orthorhombic palladium telluride (Pd$_2$Te) (Pnma, no. 62) by HSE => calculated bandgap energy 0.00 eV
rhombohedral aluminum trichloride (R$\bar{3}$, no. 148) by HSE => calculated bandgap energy 6.84 eV